compound; symmetry; functional; E_f (5 nm NP, from slabs relaxed by MLIP, not DFT) [eV/atom]
CuF3; Fd-3m; r2SCAN, with faces that a learned potential relaxed and DFT didn't; -1.565